Calculated properties

CH$_{3}$ on Al/Sc-terminated Al$_{3}$Sc(111) in the presence of preadsorbed N(CH$_{3}$)$_{2}$ (4.3 × 10¹⁴ cm⁻²) (A = 1.16 nm²) was studied in rev-vdW-DF2, where its shortest C–Al bond length between adsorbate and surface equals 2.08 Å, its shortest C–Sc bond length between adsorbate and surface equals 2.69 Å, its shortest H–Sc bond length between adsorbate and surface equals 2.25 Å and its longest C–H bond in the adsorbed species equals 1.11 Å.
Within rev-vdW-DF2, CH3C(CH)CH adsorbed on Al/Cu-terminated θ-CuAl2(101) (remark: the surface itself rearranges) is found to have a shortest C–Al bond length between adsorbate and surface of 2.00 Å, a shortest C–Cu bond length between adsorbate and surface of 2.10 Å, an internal C-H bond length of the adsorbate of 1.10 Å and a length of the longest C-C bond within the adsorbed species of 1.51 Å.
CH$_{2}$ adsorbed on the CH$_{3}$-precovered Al-terminated Al$_{3}$Ti(110) surface (8.6 CH$_{3}$/nm²) (A = 1.4 nm²) was studied in rev-vdW-DF2 (remark: the surface itself rearranges; the layer rearranges into a lower form than its reference; an adsorbed state may be short-lived; the layer has a lower arrangement that the search missed; the layer is metastable), where its shortest C–Al bond length between adsorbate and surface equals 2.02 Å, its shortest C–Ti bond length between adsorbate and surface equals 2.13 Å, its shortest H–Ti bond length between adsorbate and surface equals 2.00 Å and its longest C–H bond in the adsorbed species equals 1.14 Å.
CF$_{2}$ on AlN(0001) carrying F at a 3:4 ratio to the top Al atoms (adsorbed as the whole molecule, 1.00 per square nanometre) was studied in r²SCAN+rVV10 (remark: the slab has an unscreened polarization field; at best metastable, as a reacted form is lower in r2SCAN+rVV10; a bond of the surface opens), where its shortest bond from adsorbate C to surface Al equals 2.14 Å and its largest change in carbon-fluorine bond length on adsorption equals -0.044 Å.
Within rev-vdW-DF2, C$_{2}$H$_{4}$ adsorbed on Al/Cu-terminated η2-CuAl(001) (axes b < c < a) is found to have a shortest C–Al bond length between adsorbate and surface of 2.02 Å, an internal C-H bond length of the adsorbate of 1.11 Å and a C-C bond length of the adsorbed species of 1.53 Å.
Within r²SCAN+rVV10, CF2 adsorbed on fluorinated α-Al2O3(0001), with 5.1 terminal F and 5.1 bridging F per nm² (coverage 0.73 per nm², intact) is found to have a shortest bond from adsorbate C to surface Al of 2.13 Å and a largest change in carbon-fluorine bond length on adsorption of -0.031 Å.
Within rev-vdW-DF2, CH$_{3}$ on the Al-terminated RuAl(100) surface with a precoverage of 3.1 Cp per nm² (A = 1.61 nm²) is found to have a shortest C–Al bond length between adsorbate and surface of 2.03 Å and an internal C-H bond length of the adsorbate of 1.10 Å.
Within rev-vdW-DF2, CH3CCH adsorbed on Al-terminated D023-ZrAl3(110) is found to have a shortest C–Al bond length between adsorbate and surface of 2.06 Å, a shortest C–Zr bond length between adsorbate and surface of 2.44 Å, an internal C-H bond length of the adsorbate of 1.10 Å and a length of the longest C-C bond within the adsorbed species of 1.52 Å.
Within rev-vdW-DF2, CH$_{2}$CHNH$_{2}$ on Al-terminated NiAl(100) is found to have a shortest C–Al bond length between adsorbate and surface of 2.04 Å, a shortest N–Al bond length between adsorbate and surface of 2.03 Å, a longest C–H bond in the adsorbed species of 1.11 Å, a C-C bond length of the adsorbed species of 1.54 Å, an internal C-N bond length of the adsorbate of 1.53 Å and an internal N-H bond length of the adsorbate of 1.03 Å.
CH$_{3}$NCH on Al-terminated Ni$_{2}$Al$_{3}$(10$\bar{1}$1) was studied in rev-vdW-DF2, where its shortest C–Al bond length between adsorbate and surface equals 2.00 Å, its shortest N–Al bond length between adsorbate and surface equals 1.95 Å, its internal C-H bond length of the adsorbate equals 1.10 Å and its longest C–N bond in the adsorbed species equals 1.50 Å.
Within rev-vdW-DF2, CN on the Al/Co-terminated (110) surface of CoAl at an initial N coverage of 4.4 atoms nm⁻² (A = 0.91 nm²) is found to have a shortest C–Al bond length between adsorbate and surface of 2.00 Å, a shortest C–Co bond length between adsorbate and surface of 2.02 Å, a shortest N–Al bond length between adsorbate and surface of 1.96 Å, a shortest N–Co bond length between adsorbate and surface of 2.07 Å and an internal C-N bond length of the adsorbate of 1.26 Å.